CNSeI [No. 62] by DFT-r2SCAN → mass per unit volume 3.41 g cm⁻³, energy relative to competing phases 486 meV/atom, atomization energy per atom 3.57 eV per atom
TiMnB [No. 62] by DFT-r2SCAN → mass per unit volume 5.79 g cm⁻³, atomization energy per atom 5.27 eV per atom, density of states at the Fermi level 0.448 per eV per atom